When Ag2TaNbO6 (R3) (+2% biaxial strain in the (0001) plane) is calculated with rev-vdW-DF2, the theoretical minimum direct band gap is 2.095 eV. We ran HSE06 on Pb6SnS7 (R-3m) (at 4.5 GPa) and found that its theoretical minimum direct band gap is 0.464 eV.